1. organosilicate glass (SiCOH) with CH3/Si = 1/3 (Si30C10O55H30 model), reaction Si-CH3 + NH3 → Si-NH2 + CH4 of one molecule with one Si-CH3 bond, attack at the Si of one SiO3C1 unit, 1.83 Å bond taken as typical, leaving C attached to 3 H and 1 Si at 109°, 111° and 112° to this bond: PBE0-D3(BJ) on r2SCAN+rVV10 geometries (remark: not checked against measurements; the glass is a bond-switching model) pre-reactive complex energy relative to the separated reactants (free molecule and empty glass) -0.39 eV
2. Si28B6P4O75 model of BPSG with three B and two P for every 14 Si, reaction P-O + NH3 → P-NH2 + H-O of one molecule with one P-O bond, for cleavage of one typical P–O bond of length 1.58 Å, P center bound to 4 O, departing O bound to 1 B and 1 P, P–O–B angle 140°: r2SCAN on r2SCAN+rVV10 geometries (remark: not checked against measurements; the glass is a bond-switching model; other bonds change too) pre-reactive complex energy relative to the separated reactants (free molecule and empty glass) -0.52 eV
3. hydrogenated amorphous silicon carbon nitride (SiCN:H) with 39 at.% H (model composition Si36N22C28H54), reaction Si-CH3 + HBr → Si-Br + CH4 of one molecule with one Si-CH3 bond, a single 1.87 Å bond, picked for its low product energy, between the attacked Si (bound to 2 N, 2 C) and the leaving C (bound to 3 H, 1 Si, angles to the bond 110°, 111°, 113°): PBE0-D3(BJ) on r2SCAN+rVV10 geometries (remark: not checked against measurements; the glass is a bond-switching model) pre-reactive complex energy relative to the separated reactants (free molecule and empty glass) 0.16 eV
4. amorphous Si36O75H6 cell representing SiO2 with one OH per six silicon atoms, reaction Si-OH + HCl → Si-Cl + H2O of one molecule with one Si-OH bond, for cleavage of one typical Si–O bond of length 1.62 Å, Si center bound to 4 O, departing O bound to 1 H and 1 Si, Si–O–H angle 122°: r2SCAN on r2SCAN+rVV10 geometries (remark: not checked against measurements; the glass is a bond-switching model) pre-reactive complex energy relative to the separated reactants (free molecule and empty glass) -0.13 eV
5. a-SiOₓ (x = 1.5, Si44O66 model), reaction Si-Si + NH3 → Si-NH2 + H-Si of one molecule with one Si-Si bond, one site selected for a low-lying transition state, d(Si–Si) = 2.42 Å, attacked Si with 2 O and 2 Si neighbors, leaving Si with 2 O and 2 Si, ∠ at the latter = 101°, 105° and 125° from this bond: rev-vdW-DF2 on r2SCAN+rVV10 geometries (remark: not checked against measurements; the glass is a bond-switching model; other bonds change too) pre-reactive complex energy relative to the separated reactants (free molecule and empty glass) -0.20 eV
6. TiSi2O6 in non-crystalline form, reaction Ti-O + H2O → Ti-OH + H-O of one molecule with one Ti-O bond, one scissile bond of 2.18 Å chosen for a low-energy transition state and product, 6 O around the attacked Ti, 3 Ti around the leaving O at 92° and 98° to the scissile bond: rev-vdW-DF2 on r2SCAN+rVV10 geometries (remark: not checked against measurements; a learned potential made the glass; other bonds change too; the search is unsure in glasses with a metal) pre-reactive complex energy relative to the separated reactants (free molecule and empty glass) -0.88 eV
7. porous organosilicate glass (SiCOH) with a CH3:Si ratio of 2:3 (Si27C18O45H54 model), reaction Si-O + NH3 → Si-NH2 + H-O of one molecule with one Si-O bond, for one representative 1.63 Å Si–O bond, attacked Si coordinated by 4 O, leaving O by 2 Si, Si–O–Si angle 137°: r2SCAN on r2SCAN+rVV10 geometries (remark: not checked against measurements; the glass is a bond-switching model) pre-reactive complex energy relative to the separated reactants (free molecule and empty glass) 0.37 eV
8. amorphous carbon-doped silicon oxide (SiCOH) with a methyl/Si molar ratio of unity (represented by Si22C22O33H66), reaction Si-O + H2O → Si-OH + H-O of one molecule with one Si-O bond, attack at the Si of one SiO3C1 unit, 1.63 Å bond taken as typical, leaving O shared by 2 Si with a bridging angle of 130°: PBE0-D3(BJ) on r2SCAN+rVV10 geometries (remark: not checked against measurements; the glass is a bond-switching model) pre-reactive complex energy relative to the separated reactants (free molecule and empty glass) -0.38 eV
9. phosphorus-doped oxide (PSG) with 1 P per 8 Si (Si32P4O74 cell), reaction P-O + NH3 → P-NH2 + H-O of one molecule with one P-O bond, one typical scissile bond of 1.57 Å, first coordination shell of the attacked P: 4 O, of the leaving O: 1 P and 1 Si subtending 134°: r2SCAN on r2SCAN+rVV10 geometries (remark: not checked against measurements; the glass is a bond-switching model) pre-reactive complex energy relative to the separated reactants (free molecule and empty glass) -0.22 eV
10. HfSiO4 in non-crystalline form, reaction Si-O + H2 → Si-H + H-O of one molecule with one Si-O bond, for one representative 1.62 Å Si–O bond, attacked Si coordinated by 4 O, leaving O by 2 Si, Si–O–Si angle 133°: r2SCAN on r2SCAN+rVV10 geometries (remark: not checked against measurements; a learned potential made the glass; the search is unsure in glasses with a metal) pre-reactive complex energy relative to the separated reactants (free molecule and empty glass) 0.02 eV
11. amorphous Si3N4, reaction Si-N + H2S → Si-SH + H-N of one molecule with one Si-N bond, at one 1.74 Å bond picked as typical, with the attacked Si bonded to 4 N, and the leaving N to 3 Si at angles of 109° and 130° to the bond: PBE0-D3(BJ) on r2SCAN+rVV10 geometries (remark: not checked against measurements; a learned potential made the glass; other bonds change too) pre-reactive complex energy relative to the separated reactants (free molecule and empty glass) 3.06 eV
12. ZrO2 in non-crystalline form, reaction Zr-O + H2O → Zr-OH + H-O of one molecule with one Zr-O bond, single 2.01 Å bond picked for low TS energy, attacked Zr 7-fold coordinated by O, leaving O 2-fold coordinated by Zr, bond angle at that O 150°: rev-vdW-DF2 on r2SCAN+rVV10 geometries (remark: not checked against measurements; a learned potential made the glass; other bonds change too; the search is unsure in glasses with a metal) pre-reactive complex energy relative to the separated reactants (free molecule and empty glass) -0.36 eV